DFT results

| compound | space group | system | functional | Debye temperature from elastic wave velocities [K] |
|---|---|---|---|---|
| SrV2O5 | Pmmn | - | r2SCAN | 459.3 |
| BaB2HfO6 | R-3 | - | PBEsol | 387.7 |
| Pd2Cu3In2 | C2/m | - | PBEsol | 248.3 |
| Mg2Pb2P3As | C2 | constrained to the Mg2Sn2P3As lattice | PBEsol | 221.2 |
| Al4NP2As | Pmm2 | - | GFN1-xTB (tight binding) | 442.5 |
| Sc2SbSe | R-3m | constrained to the Sc2SbTe lattice | r2SCAN | 299.1 |
| AlZn2SbO6 | R3 | - | PBEsol | 607.6 |
| TiTe3Se | Ama2 | - | HSE06 | 224.1 |
| Ag4Au5Cu | P2/m | - | PBEsol | 180.9 |
| Ba2Ag2ZnO2Se2 | I4/mmm | - | PBEsol | 278.4 |
| Rb2NaZnF6 | Fm-3m | - | PBEsol | 305.4 |
| CoCuP | F-43m | constrained to the CoCuAs lattice | r2SCAN | 426.3 |
| Li2ThAs2 | P-3m1 | - | r2SCAN | 298.4 |
| Au2CuGa | P4/mmm | - | PBEsol | 170.9 |
| Sc2PSe | Pmmn | constrained to the Sc2AsSe lattice | r2SCAN | 450.4 |
| TiCoGa2 | Cmcm | constrained to the ZrCoGa2 lattice | r2SCAN | 362.8 |